hexagonal Ba1 O9 Si3 Ti1 (P-6c2, hexagonal)
functional: r²SCAN
remark: signs depend on the cell's orientation
r22 (ionic): -1.64 pm/V

Zn4P6ON12 (I-43m)
functional: r²SCAN
remark: signs depend on the cell's orientation
r41 (ionic): -0.38 pm/V

cubic Al3 Ge3 I1 Li4 O12 (P-43n, cubic)
functional: r²SCAN
remark: signs depend on the cell's orientation
r41 (ionic): -0.28 pm/V

CaSb2F12 (C2)
functional: r²SCAN and r²SCAN+rVV10
remark: signs depend on the cell's orientation
r61 (ionic): -0.52 pm/V
r22 (ionic): 0.44 pm/V
r12 (ionic): -0.41 pm/V
r41 (ionic): 0.11 pm/V
r52 (ionic): -0.10 pm/V
r32 (ionic): -0.07 pm/V

rhombohedral Ge1 In2 Mg1 O6 (R3, rhombohedral)
functional: r²SCAN
remark: signs depend on the cell's orientation
r13 (ionic): -2.26 pm/V
r33 (ionic): -1.91 pm/V
r11 (ionic): -0.28 pm/V
r22 (ionic): -0.25 pm/V
r51 (ionic): -0.23 pm/V
r41 (ionic): 0.07 pm/V

orthorhombic B3 Ba5 Cl1 O9 (C222_1, orthorhombic)
functional: r²SCAN
remark: signs depend on the cell's orientation
r63 (ionic): -0.38 pm/V
r52 (ionic): -0.19 pm/V
r41 (ionic): -0.28 pm/V

monoclinic Ba2 O5 Te1 (C2, monoclinic)
functional: r²SCAN
remark: signs depend on the cell's orientation
r22 (ionic): 1.36 pm/V
r63 (ionic): -0.52 pm/V
r52 (ionic): -0.45 pm/V
r41 (ionic): -0.28 pm/V
r32 (ionic): -0.16 pm/V
r43 (ionic): -0.15 pm/V

Cd4ZnTe5 (R3m)
functional: r²SCAN and r²SCAN+rVV10
remark: signs depend on the cell's orientation
r33 (ionic): 0.58 pm/V
r22 (ionic): -0.47 pm/V
r51 (ionic): -0.37 pm/V
r13 (ionic): -0.24 pm/V

tetragonal ordered CuIn0.5Al0.5Te2 (I-4, tetragonal)
functional: r²SCAN and r²SCAN+rVV10
remark: signs depend on the cell's orientation
r63 (ionic): -0.65 pm/V
r41 (ionic): -0.51 pm/V
r13 (ionic): -0.12 pm/V
r51 (ionic): -0.18 pm/V

Li3SbS3 (Pna21)
functional: r²SCAN
remark: signs depend on the cell's orientation
r33 (ionic): -1.45 pm/V
r42 (ionic): -0.35 pm/V
r13 (ionic): 0.44 pm/V
r23 (ionic): -0.10 pm/V
r51 (ionic): 0.31 pm/V

orthorhombic Be1 Hg1 Te2 (Pna2_1, orthorhombic)
functional: r²SCAN and r²SCAN+rVV10
remark: signs depend on the cell's orientation
r33 (ionic): 2.62 pm/V
r23 (ionic): -2.79 pm/V
r51 (ionic): -1.62 pm/V
r42 (ionic): -1.05 pm/V
r13 (ionic): -0.91 pm/V

orthorhombic Ba1 F4 Zn1 (Cmc2_1, orthorhombic)
functional: r²SCAN
remark: signs depend on the cell's orientation
r42 (ionic): 1.26 pm/V
r33 (ionic): -1.21 pm/V
r13 (ionic): -0.68 pm/V
r23 (ionic): 0.47 pm/V
r51 (ionic): 0.10 pm/V